First-principles data

monoclinic Cd2AgCu3Ge2S4Se4 (C2) by SCAN0 (remark: doubtful: it includes the strain energy of another functional's geometry) → Cu2CdGeS2Se2–Ag2CdGeS2Se2 mixing energy (Fmm2 endmembers as reference) 4.820 meV per atom